Computed values

Compound  Symmetry  Case  Functional  Cell volume per atom [Å3/atom]
monoclinic Sc$_2$SnS$_4$  C2/m, no. 12  -  PET-OMat-S (machine-learned potential)  23.8
trigonal Mg$_2$HgZn$_3$Te$_6$  P3m1, no. 156  -  SevenNet-l3i5 (machine-learned potential)  32.4
monoclinic NaK$_2$Rb$_2$F$_5$  C2/m, no. 12  -  DFT-PBEsol  18.8
orthorhombic OsOI$_2$  Immm, no. 71  -  vdW-DF3-opt2  24.5
tetragonal PdNi$_2$Al  P4/mmm, no. 123  under uniaxial strain of -1.5% in the [001] direction  PET-OMat-S (machine-learned potential)  12.4
orthorhombic TaNbAsP  Pmm2, no. 25  (001)-plane biaxial strain: -3%  hybrid DFT (HSE06)  15.9
orthorhombic InBNP  Pmc2$_1$, no. 26  -  DFT (LDA)  13.3
tetragonal MgZnSi$_2$N$_4$  I$\bar{4}$, no. 82  -  DFT-PBEsol  10.4